DFT-PBEsol predicts that L21 Co2NiGe has an atomic volume of 10.9 Å^3/atom. rev-vdW-DF2 gives WMoO4 (space group P-3m1) a ρ of 8.254 g cm⁻³, a mean NN distance of 2.044 Å, an a-axis length of 2.825 Å, a c of 20.02 Å and an average of the 3 shortest interatomic distances from the O site of 2.044 Å. rSCAN gives HfNbTa2Mo4 (space group P4/mmm) (remark: doubtful: it includes the strain energy of another functional's geometry) a formation energy from the elements of -0.12 eV per atom. DFT (LDA) gives Mo (space group Im-3m) (remark: doubtful: it includes the strain energy of another functional's geometry) an energy relative to the face-centred cubic (fcc) structure of -419.1 meV atom⁻¹.